Calculated properties

Task: estimate the RPBE result for a Si dangling bond (backed by two Si and one Ge) near the interface of HfO2/SiO2 on Si0.75Ge0.25(001) strained to Si (0.4 Å into the Si0.75Ge0.25 from interface 1, the upper (001) face of Si0.75Ge0.25 against SiO2, total charge 0, reaction: Si• + NH3 → Si-NH2 + H) (remark: one path at one site in one model; the bonds that change differ from those named; the released atom ends up bonded, not free; not checked against measurements).
Answer: forward activation energy 1.51 eV